Simulation summary

Crystal	Case	Method	Remark	Result
gas-phase proton-transfer reaction W(OH)3Br2 + H2O → W(OH)4Br + HBr	-	r2SCAN-D4//ωB97X-D3(BJ)	the same calculation in ωB97M-V missed its lab check on activation energies; strong spin-orbit coupling is left out	enthalpy of TS 1 of 2 at 298 K relative to the separated reactants, doublet surface -28.4 kJ mol⁻¹
ligand redistribution WO2Cl2(g) + BBr3(g) → WO2BrCl(g) + BBr2Cl(g)	-	PW6B95-D3(BJ)//ωB97X-D3(BJ)	not checked against measurements	singlet TS enthalpy at 298 K with respect to the isolated reactants (step 2 of 2) 20.1 kJ mol⁻¹
gas-phase proton-transfer reaction Ta(NH2)I4 + NH3 → Ta(NH2)2I3 + HI	-	CCSD(T)//ωB97X-D3(BJ)	the same calculation in ωB97M-V missed its lab check on activation energies; its basis overbinds saddles with such heavy atoms, so the barrier is probably too low	singlet TS enthalpy at 298 K with respect to the isolated reactants (step 2 of 2) 21.6 kJ mol⁻¹
gas-phase silylation Pt(acac)2 + SiH2Cl2 → Pt(SiHCl2)(acac) + Hacac	Hacac: acetylacetone (enol), acac: acetylacetonate	r2SCAN-D4//ωB97X-D3(BJ)	not checked against measurements	singlet TS enthalpy at 298 K with respect to the isolated reactants (step 1 of 2) 89.4 kJ mol⁻¹
ligand redistribution SiH2I2(g) + In(CH3)3(g) → SiHI2CH3(g) + InH(CH3)2(g)	-	r2SCAN-D4//ωB97X-D3(BJ)	not checked against measurements; part of the path wasn't followed, so the barrier may be higher	enthalpy barrier at 298 K for the singlet channel relative to the free reactants 63.7 kJ mol⁻¹
insertion HfF4(g) + SiHCl(g) → Hf(SiHClF)F3(g)	-	r2SCAN-D4//ωB97X-D3(BJ)	the same calculation in ωB97M-V missed its lab check on activation energies	singlet TS enthalpy at 298 K with respect to the isolated reactants (step 2 of 2) -94.6 kJ mol⁻¹
the gas-phase ligand exchange Co(EtCp)2 + AlH3 → CoH(EtCp) + AlH2(EtCp)	-	r2SCAN-D4//ωB97X-D3(BJ)	not checked against measurements	enthalpy of TS 1 of 2 at 298 K relative to the separated reactants, doublet surface 15.9 kJ mol⁻¹
insertion WF6(g) + GeH2(g) → W(GeH2F)F5(g)	-	CCSD(T)//ωB97X-D3(BJ)	the same calculation in ωB97M-V missed its lab check on activation energies; its basis overbinds saddles with such heavy atoms, so the barrier is probably too low	singlet TS enthalpy at 298 K with respect to the isolated reactants (step 1 of 2) 19.6 kJ mol⁻¹
gas-phase proton-transfer reaction PtF6 + CH3CH2OH → Pt(CH3CH2O)F5 + HF	-	PW6B95-D3(BJ)//ωB97X-D3(BJ)	the same calculation in ωB97M-V missed its lab check on activation energies; strong spin-orbit coupling is left out	enthalpy of the transition state at 298 K relative to the separated reactants for step 2 of 2 on the triplet pathway -48.2 kJ mol⁻¹
ligand redistribution In(C2H5)2F(g) + Zn(C2H5)2(g) → In(C2H5)3(g) + Zn(C2H5)F(g)	-	PW6B95-D3(BJ)//ωB97X-D3(BJ)	not checked against measurements; the saddle lies below the separated products; part of the path wasn't followed, so the barrier may be higher	enthalpy barrier at 298 K for the singlet channel relative to the free reactants -57.1 kJ mol⁻¹
gas-phase protolysis Ti(NH2)CpCl2 + NH3 → Ti(NH2)2CpCl + HCl	-	PW6B95-D3(BJ)//ωB97X-D3(BJ)	the same calculation in ωB97M-V missed its lab check on activation energies	singlet TS enthalpy at 298 K with respect to the isolated reactants (step 1 of 2) 58.0 kJ mol⁻¹
gas-phase ligand exchange TiH(N(CH3)2)2Cl + SiH4 → TiH2(N(CH3)2)2 + SiH3Cl	-	PBE0-D3(BJ)//ωB97X-D3(BJ)	not checked against measurements; a lower saddle may exist; one step's saddle wasn't found in DFT	singlet TS enthalpy at 298 K with respect to the isolated reactants (step 1 of 2) 105.5 kJ mol⁻¹